First-principles data

Pr9Sb5O5 in #85 / r2SCAN+rVV10 / absorption of a small sphere in water (400 to 700 nm): 11 μm²/μm³ / absorption of a small sphere in water (700 to 1350 nm): 4.3 μm²/μm³